Calculated properties

PBEsol ΔSCF on r²SCAN+rVV10 geometries run on clean Cu(111) surface, surface Cu atom (bonded to 9 Cu, and to S of the adsorbate; 0.1 Å above the adsorbate-free surface's top heavy atom; one of 3 alike) beside reacted COS (split into CO (on Cu) and S (on Cu)), θ = 1.14 nm⁻² (remark: its lab check passed, but had no case like this; other products may be lower) finished: Fermi-referenced Cu 2p3/2 XPS binding energy calibrated to a single measured peak = 932.75 eV, XPS chemical shift of Cu 2p3/2 from the substrate component = -0.06 eV